Simulation summary

α-cristobalite SiO₂(101) surface with 2.4 trimethylsiloxy and 2.4 OH groups per nm², band of the O-H stretch of OH bonded to Si (one mode per cell) at the reacting site before the step O-H* + SiMe3(NMe2) → O-SiMe3* + HNMe2, supercell cross-section 1.6 nm²
functional: DFT (PBEsol)
remark: one of several forms of this termination
mean internuclear distance r of the bonds taking part in the stretch: 0.973 angstrom